DFT results

We ran DFT-HSE06 on the (001) surface of Nb4Au in C2/m (10.8 Å film) and found that its average DOS within approximately ±0.2 eV of the Fermi level is 0.781 states/eV per atom.

We ran DFT-PBEsol on a (11-20) slab of Co2FeNi in #160 (7.4 Å thick) and found that its average DOS within approximately ±0.2 eV of the Fermi level is 1.091 states/eV per atom, its spin polarization ratio near the Fermi energy is -66.72 % and its largest on-site spin moment is 2.919 Bohr magnetons.

We ran HSE12 on a (101) slab of PSnSr4 in #123 (4.4 Å thick) and found that its average DOS within approximately ±0.2 eV of the Fermi level is 0.415 states/eV per atom.

We ran HSEsol on a (010) surface slab of Au4CuGa (~11 Å thick ({001} of the parent tetragonal lattice), outermost Au replaced by Pd) (remark: doubtful) and found that its average DOS within approximately ±0.2 eV of the Fermi level is 0.386 states/eV per atom.

When a (110) slab of Cu8Sn in #139 (11.0 Å thick) is calculated with DFT-PBEsol, the average DOS within approximately ±0.2 eV of the Fermi level is 0.336 states/eV per atom.

We ran DFT-PBEsol on a (001) slab of BrCs2Hg in #63 (10.3 Å thick) and found that its average DOS within approximately ±0.2 eV of the Fermi level is 0.488 states/eV per atom.

We ran DFT-PBEsol on NbSiSb in P4/nmm and found that its average DOS within approximately ±0.2 eV of the Fermi level is 0.177 states/eV per atom.

When Ag4CuZn5 in #123 is calculated with r²SCAN+SOC, the average DOS within approximately ±0.2 eV of the Fermi level is 0.245 states/eV per atom.

We ran DFT-PBEsol on the (010) surface of Sr2N2F in C2/c (8.4 Å film) and found that its average DOS within approximately ±0.2 eV of the Fermi level is 0.578 states/eV per atom.

We ran DFT-PBEsol on a (110) slab of PtRhRu2 in #99 (3.8 Å thick) and found that its average DOS within approximately ±0.2 eV of the Fermi level is 1.551 states/eV per atom.

We ran DFT-HSE06 on a (11-20) slab of C2P2Ti3V in #156 (6.2 Å thick) and found that its average DOS within approximately ±0.2 eV of the Fermi level is 0.299 states/eV per atom.

When a (100) surface slab of CuTiW (~8 Å thick, indexed on the ordered crystal's axes, outermost Cu replaced by Ni) is calculated with DFT-r2SCAN, the average DOS within approximately ±0.2 eV of the Fermi level is 0.796 states/eV per atom.

We ran DFT-PBEsol on Ge2In3La3Ni in #189 and found that its average DOS within approximately ±0.2 eV of the Fermi level is 0.543 states/eV per atom.

We ran DFT-HSE06 on a (11-20) slab of CuNi3Ti2 in #164 (8.3 Å thick) and found that its average DOS within approximately ±0.2 eV of the Fermi level is 0.565 states/eV per atom.

We ran WC on a (100) slab of AlGa4In in #12 (13.5 Å thick) (remark: doubtful) and found that its average DOS within approximately ±0.2 eV of the Fermi level is 0.369 states/eV per atom.

When a (110) slab of ordered CoGe0.2Si0.8 in #83 (4.5 Å thick) is calculated with DFT-PBEsol, the average DOS within approximately ±0.2 eV of the Fermi level is 0.976 states/eV per atom.